Within r2SCAN+rVV10, for the best-conducting or the mean polarisation, trigonal Hg2AgSbF6 (space group P-31m) is found to have an interband onset energy (interband ε₂ = 1, best-conducting or average polarisation) of 1.05 eV and an energy of the lowest-lying plasmon mode for the most conducting or the mean polarization of 3.54 eV.
Within r2SCAN+rVV10, trigonal Sr2AcN2 (strontium actinium nitride) (space group P-3m1) is found to have a magnetic moment of 0.0 μ_B/atom.
Within r²SCAN, tetragonal CaRuB (calcium ruthenium boride) (space group P4/nmm) is found to have a cell volume per atom of 21 Å3/atom.
rhombohedral MgGeO3 (space group R32) was studied in r²SCAN, where its density equals 5.01 g/cm3 and its energy above the lowest-energy combination of other phases equals 69 meV/atom. When MgGeO3 (ilmenite, R-3) is measured, the density is 4.97 g/cm³.
Within HSE, Ba2AlSbO6 (space group Fm-3m) is found to have a computed electronic band gap of 3.4 eV.
Within HSE06, of the electrons alone, at long wavelengths, monoclinic PbTaF7 (lead tantalum fluoride) (space group P2_1/m) is found to have an optical birefringence of 0.032 and a refractive index n of 1.627.
Sb3AsO6 (space group P1) was studied in rev-vdW-DF2, where its E_form equals -1.3 eV atom⁻¹.
hexagonal LaRh4Si6 (lanthanum rhodium silicide) (space group P-6m2) was studied in r²SCAN, where its computed electronic band gap equals 0.0 eV.
Within r2SCAN+rVV10, trigonal TaTeS (space group P3m1) is found to have a density of 8.15 g/cm3, an energy above the lowest-energy combination of other phases of 100 meV/atom, an E_coh per atom of 5.39 eV atom⁻¹ and an electronic density of states at the Fermi level N(EF) of 0.67 per eV per atom.
Y2SI2 (space group P-3m1) was studied in DFT-LDA, where its E_form equals -1.8 eV atom⁻¹.
Within the Bethe-Salpeter equation (on r2SCAN's bands), tetragonal HgF2 (mercury fluoride) (space group P4/nmm) is found to have a Bethe-Salpeter binding energy Eb of the first singlet exciton of 0.384 eV and an energy offset ΔE of the lowest optically bright exciton from the lowest singlet state of 287 meV.
Within HSE, tetragonal Zn5Sb2Br4 (space group I-4) is found to have a computed electronic band gap of 2.7 eV.
monoclinic YBC (space group C2/m) was studied in r²SCAN, where its computed electronic band gap equals 0.0 eV.
Sr4Pt4GeP3 (space group R3) was studied in r²SCAN, where its ρ(300 K) equals 228 μΩ cm.
cubic PbIn2S4 (lead indium sulfide) (space group Fd-3m) was studied in HSE, where its computed electronic band gap equals 1.2 eV.
CaBO2(OH) (space group P21) was studied in r²SCAN, where its magnetic moment equals 0.0 μ_B/atom.